Calculated properties

Formula, Space group, Functional, Remark, Result
zirconium iron germanide (ZrFeGe2), P4/nmm, r²SCAN, "metallic, and in good metals electrons carry most of the heat", bulk-to-shear modulus ratio 1.59; longitudinal elastic wave velocity (v_l) 5.65 km s⁻¹; v_t 3.31 km s⁻¹; mean acoustic wave velocity 3.67 km s⁻¹; Debye temperature θ_D 427 K; minimum lattice thermal conductivity 1.0 W/(m·K)
cesium cadmium germanide (Cs2CdGe), Cmcm, r²SCAN, -, average atomic basin volume of cesium from Bader analysis 42.6 Å^3; average atomic basin volume of cadmium from Bader analysis 36.5 Å^3; average atomic basin volume of germanium from Bader analysis 44.8 Å^3